First-principles data

We ran SevenNet-0 (machine-learned potential) on I2 P2 Sb1 Ta1 (space group P-6m2) (remark: doubtful: it includes the strain energy of another functional's geometry) and found that its formation enthalpy is -0.17 eV per atom.
When Bi2 La1 O6 Ru1 (space group R3) is calculated with DFT-PBEsol, the mean atomic volume is 14.8 A^3/atom.
When TiMo (space group Cmmm) (+0.5% biaxial strain in the (001) plane) is calculated with AM05, the N(E) within ~0.2 eV of E_F is 1.161 states/eV per atom, the average electron speed at the Fermi level is 4.560 10⁵ m/s, the E_strained − E_unstrained is 0.209 meV/atom and the mean in-plane stress (negative in compression) is 1.234 GPa.
When As1 Bi4 I1 Te4 (space group C2/m) is calculated with PBE+D3, the mean atomic volume is 34.1 A^3/atom.
We ran DFT-PBEsol on ordered In0.2Ga0.8Sb0.6As0.4 (space group R3m) and found that its mean atomic volume is 27.3 A^3/atom.
When Se3As2S11 (space group P-1) (+0.8% uniaxial strain along [001]) is calculated with PBE+D3(BJ), the distance from As to its farthest first-shell neighbor is 2.260 angstrom and the average transverse strain is -0.112 %.
We ran DFT-PBEsol on ferroelectric orthorhombic HfO2 (+2.4% biaxial strain in the (001) plane) (remark: doubtful) and found that its E_strained − E_unstrained is 17.24 meV/atom.
We ran DFT-r2SCAN on CsCl-type PdLi (space group Pm-3m) (+2% biaxial strain in the (001) plane, other dimensions held) and found that its lowest optical phonon frequency at Γ (imaginary shown as negative) is 355.6 1/cm.